DFT results

Within r2SCAN molecular dynamics, the recoil ejection of F from the surface of (110)-oriented aluminum with 6.7 × 10¹⁴ fluorine atoms/cm² added to its bare surface (kick along the outward normal to the F atom, which has 1 F-Al bond to the surface and is outermost, 0.90 nm² cell at 0 K, one trajectory after a recoil of 8.173 eV) is found to have a kinetic energy of the fluorine atom's motion normal to the surface at 6.17 fs into the trajectory of 6.31 eV, a kinetic energy of the fluorine atom's motion normal to the surface at 13.52 fs into the trajectory of 4.14 eV, a kinetic energy of the fluorine atom's motion normal to the surface at 21.04 fs into the trajectory of 2.77 eV, a kinetic energy of the fluorine atom's motion normal to the surface at 32.37 fs into the trajectory of 1.73 eV, a kinetic energy of the fluorine atom's motion normal to the surface at 46.26 fs into the trajectory of 1.26 eV and a kinetic energy of the fluorine atom's motion normal to the surface at 59.25 fs into the trajectory of 1.09 eV.